Computed values

According to DD-PBE0 on HSE06 geometries, the Cr-Ga pair (Crᵢ–Ga(Si)) in diamond cubic Si (Fd3̄m, #227) (charge state +1, S = 2, approximately Cs symmetry) has a combined contribution of all chromium atoms to the net spin magnetisation of 3.42 electrons, a combined contribution of all gallium atoms to the net spin magnetisation of -0.01 electrons and a combined contribution of all silicon atoms to the net spin magnetisation of 0.58 electrons.